First-principles data

orthorhombic Cu2BiLa3O8 (1 1 0) in Amm2, no. 38 was studied in r2SCAN, where its surface energy equals 1.03 J/m2. LaMn3V4O12 in Im-3 was studied in r2SCAN+U, where its net moment equals 1.00 μB/atom. cubic Ag32TaSc31 in Im-3m, no. 229 was studied in PBEsol, where its energy of formation equals -0.28 eV/atom. Within r2SCAN+rVV10, monoclinic GeSiTe3 in C2/c, no. 15 is found to have a volume of 35.2 Å³/atom. monoclinic SnAuCsTe3 in C2/m, no. 12 was studied in HSE06, where its calculated band gap equals 0.74 eV. Within HSE06, Cd5TeS4 in Cm is found to have a calculated least direct gap of 1.26 eV, a calculated band gap with spin-orbit coupling of 1.19 eV, a density of 4.98 g/cm³ and an energy above competing phases of 27 meV/atom. In experiments on CdS0.8Te0.2 (alloy, wurtzite, P63mc), the optical gap is 2.0 eV (film, direct allowed transition, optical transmission). Zr3AuS in Cmcm was studied in r2SCAN+rVV10, where its shear modulus equals 46 GPa and its Young's modulus equals 123 GPa. Cl at an interstitial site (Cl(i)) in α-PbO2-type tin(IV) oxide was studied in a hydrogen-like model (on r2SCAN's band mass) (remark: a hydrogen-like estimate), where its defect's donor level, below the conduction-band bottom equals 0.02 eV. Within r2SCANh, orthorhombic lithium metatantalate in Pnma, no. 62 is found to have an energy of formation of -2.85 eV/atom. Experiment gives LiTaO3 (hexagonal, R3c) a formation enthalpy of -1419.2 kJ/mol (298 K). Within r2SCAN+U, triclinic Ti7Cr8ScF48 in P-1, no. 2 is found to have a shear modulus of 30 GPa and a Young's modulus of 67 GPa. Zr2SiAsTe2 in P-4m2 was studied in r2SCAN, where its density equals 6.19 g/cm³, its energy above competing phases equals 25 meV/atom, its cohesive energy equals 4.87 eV/atom and its states at Fermi level equals 0.23 per eV per atom. Within an optimally tuned hybrid (PBE-based, with a spin-orbit correction), scheelite-type barium molybdate(VI) in I4_1/a, no. 88 is found to have a calculated excess of the least direct gap over the band gap, by the optimally tuned hybrid of 0.00 eV.